First-principles data

We ran r²SCAN on a free-standing 1.13 nm thick (110) film of MoSi2 (space group I4/mmm) (5 atomic layers, with 5.6 Cl atoms/nm² adsorbed in an ordered layer on the top face) and found that its Cl height above the topmost atom of the film is 2.38 Å and its shortest Cl–Mo adsorbate–substrate distance is 2.38 Å.